r2SCAN predicts that an In atom (with a share of the trapped electrons; neighbours O at 2.18, 2.19, 2.20 and 2.30 Å; nearest metal In at 3.03 Å; 1.41 Å from the defect) at an O vacancy with one H 3.4 Å away (charge -1; as H on metal; the missing O was bonded to 1 In, 1 Ga and 2 Zn; the metals nearest to the vacant site are In at 1.4 Å, In at 2.1 Å, In at 2.1 Å, Zn at 3.0 Å and Ga at 3.4 Å) in amorphous oxide with a metal composition of In:Ga:Zn = 4:2:3 (remark: a learned potential made the glass; metals trap two of the electrons, and in HSE06 such forms are almost never as stable as charge +1) has an excess s-electron population in the atomic sphere over that of the same atom in the absence of the defect of 0.14. r2SCAN gives an In atom (with a share of the trapped electrons; neighbours O at 2.21, 2.24, 2.36 and 2.37 Å; nearest metal In at 3.07 Å; 2.1 Å from the defect) at an O vacancy holding one H (charge -1; as H on metal; the missing O was bonded to 3 In and 1 Zn; nearest metals In at 2.1 Å, Zn at 2.3 Å, In at 2.4 Å, In at 2.4 Å and In at 3.1 Å) in amorphous oxide with a metal composition of In:Ga:Zn = 1:3:6 (remark: a learned potential made the glass; it may ionize in a larger cell; metals trap two of the electrons, and in HSE06 such forms are almost never as stable as charge +1) an excess s-electron population in the atomic sphere over that of the same atom in the absence of the defect of 0.26. r2SCAN gives an In atom (with a share of the trapped electrons; neighbours O at 2.10, 2.19, 2.25 and 2.30 Å; nearest metal Ga at 2.67 Å; 1.52 Å from the defect) at an O vacancy with one H 3.5 Å away (charge -1; as H on metal; the missing O was bonded to 1 In and 2 Ga; the metals nearest to the vacant site are In at 1.5 Å, Ga at 1.7 Å, In at 2.6 Å, Ga at 2.9 Å and Ga at 3.2 Å) in amorphous oxide with a metal composition of In:Ga:Zn = 1:2:1 (remark: a learned potential made the glass; metals trap two of the electrons, and in HSE06 such forms are almost never as stable as charge +1) an excess s-electron population in the atomic sphere over that of the same atom in the absence of the defect of 0.08. r2SCAN predicts that an In atom (with a share of the trapped electrons; neighbours O at 2.11, 2.22, 2.31 and 2.45 Å; nearest metal Ga at 2.69 Å; 3.39 Å from the defect) at interstitial H (charge -1; as a hydroxyl; nearest metals Ga at 2.4 Å, Ga at 2.5 Å, Ga at 2.7 Å, Ga at 2.8 Å and In at 3.2 Å) in amorphous InGaO_x (In/Ga = 1/2) (remark: a learned potential made the glass; it may ionize in a larger cell; metals trap two of the electrons, and in HSE06 such forms are almost never as stable as charge +1) has an excess s-electron population in the atomic sphere over that of the same atom in the absence of the defect of 0.21.